Calculated properties

At the r2SCAN meta-GGA level, LaMoFe11 [Imm2] shows an enthalpy of formation of 0.11 eV per atom.

According to r2SCAN meta-GGA, rhombohedral Tl2PbMnO6 [R3, no. 146] has a magnetic moment of 0.00 μB/atom.

At the r2SCAN meta-GGA level, Gadox (Gd2O2S) shows a m_e* of 1.10 m_0.

According to r²SCAN+rVV10, triclinic NiC8H12S4 [P-1, no. 2] has a centroid of the occupied S 3p PDOS (E_VBM = 0) of -3.49 eV.

At the r²SCAN+U level, NaMn(CO3)2 [P-1] shows an effective mass of holes at 2° to the b-axis of 16 m_0 and a hole eff. mass (26° from a) of 21 m_0.

According to r2SCAN meta-GGA, orthorhombic ordered W0.5Mo0.5 [Cmme, no. 67] has a R(450 nm) of 57 %, a R(550 nm) of 57 %, a R(633 nm) of 58 % and a R(650 nm) of 57 %.

According to r2SCAN meta-GGA, triclinic C12H17NO2S4 [P-1, no. 2] has a r2SCAN band gap without spin-orbit coupling of 3.65 eV.

According to r2SCAN meta-GGA, tetragonal MnNi8 [I4/mmm, no. 139] has an optical dielectric constant (real part, 633 nm) of -6.0 and an imaginary permittivity ε″ at 633 nm of 26.